First-principles data

Calculations on ZrAuAl (P63/mmc) (-3% uniaxial strain along [11-20]) with hybrid DFT (HSE06) yield a calculated Eg of 0.00 eV.